First-principles data

When Pt3Al4 [C2/m] (in the Ni3Al4 lattice) is calculated with DFT-PBEsol, the DOS within ~0.2 eV of E_F is 0.302 states/eV per atom. When SnVN2 [R-3m] is calculated with DFT-r2SCAN, the DOS within ~0.2 eV of E_F is 0.335 states/eV per atom and the ⟨v_F⟩ is 4.910 10⁵ m/s. When AlAs [R-3m] (in the AlSb lattice) is calculated with DFT-PBEsol, the DOS within ~0.2 eV of E_F is 0.562 states/eV per atom and the ⟨v_F⟩ is 10.59 10⁵ m/s. We ran DFT-PBE on NbTa2O6 [P-3m1] ((0001)-plane biaxial strain: +2.4%) and found that its DOS within ~0.2 eV of E_F is 0.491 states/eV per atom, its strain energy E_s is 11.90 meV/atom and its average in-plane stress (σ_xx + σ_yy)/2 (tensile > 0) is 7.608 GPa. We ran DFT-PBEsol on PdNi3Si4 [Pm] (+2% biaxial strain in the (100) plane) and found that its DOS within ~0.2 eV of E_F is 0.336 states/eV per atom. We ran DFT-PBE on TiNiSi2 [P4/mmm] (-0.75% biaxial strain in the (110) plane) and found that its DOS within ~0.2 eV of E_F is 0.471 states/eV per atom and its ⟨v_F⟩ is 4.107 10⁵ m/s. When MgZnS2 [P4/mmm] is calculated with DFT-PBEsol, the DOS within ~0.2 eV of E_F is 0.162 states/eV per atom and the ⟨v_F⟩ is 2.645 10⁵ m/s. When In3SbSeTe5 [Cm] is calculated with r2SCAN+D3(BJ) (remark: doubtful), the DOS within ~0.2 eV of E_F is 0.158 states/eV per atom.